## Y3Au4Al7(20-1) surface (C2/m)
r²SCAN results
work function: 4.23 eV

## LiZrGe (P4/nmm)
r²SCAN results
formation energy: -0.67 eV/atom

## Hf2TiO6 (P21/c)
r²SCAN results
density: 8.32 g/cm³
energy above competing phases: 18 meV/atom
cohesive energy: 7.45 eV/atom

## KMo3Te3 (P63/m), (10-10) surface, slab: large
RPBE results
remark: relaxed again to a volume 10% larger than its try's
adsorption energy of F by RPBE: -0.90 eV
adsorption energy of NH2 by RPBE: 0.88 eV
adsorption energy of F less that of NH2 by RPBE: -1.78 eV

## Hf2Mo2C3 (R-3m)
r²SCAN results
formation energy: -0.61 eV/atom

## TmMn2O6 (P-31m)
r2SCAN+U results
remark: 4f moments left out
net magnetic moment: 0.56 μB/atom

## Ca3Cu12MgSn16O48 (Fmm2), element: Mg
harmonic phonons (r2SCAN, with PBEsol+U's Born charges) results
lowest optical phonon at Γ (negative if imaginary) by r2SCAN: 35 cm⁻¹
highest phonon at Γ without the LO shift by r2SCAN: 719 cm⁻¹
lowest phonon among the waves that double the cell (negative if imaginary) by r2SCAN: 38 cm⁻¹
most imaginary phonon (negative, or 0 if there is none) by r2SCAN: 0 cm⁻¹
top of the phonon spectrum by r2SCAN: 719 cm⁻¹
mean phonon frequency by r2SCAN: 350 cm⁻¹

## MgZn2Se3 (Cc)
G0W0 with the Wannier-Mott model (from r2SCAN) results
remark: with the binding by the Wannier-Mott model
calculated optical gap by G0W0 and the Bethe-Salpeter equation: 3.27 eV
energy of the lowest direct exciton by G0W0 and the Bethe-Salpeter equation: 3.27 eV

## TlGa31O48(01-2) surface (P1)
r²SCAN results
surface energy: 1.31 J/m2

## Lu2Ni4SiP3 (P4mm)
r²SCAN results
formation energy: -1.01 eV/atom

## Dy4Cu3Ga (Im-3m)
r²SCAN results
formation energy: -0.36 eV/atom

## Y3AlO6 (Cmc21)
r2SCAN+rVV10 results
mean electron effective mass: 0.91 m_e